| formula | space group | functional | total magnetic moment per atom [Bohr magnetons per atom] |
|---|---|---|---|
| NaKB2O4 | R3, No. 146 | r2SCAN | 0.0 |
| ScOI | R-3m, No. 166 | r2SCAN+D4 | 0.0 |
| AlRhLiSi | F-43m, No. 216 | r2SCAN | 0.0 |
| VBe2N3 | Cc, No. 9 | r2SCAN | 0.0 |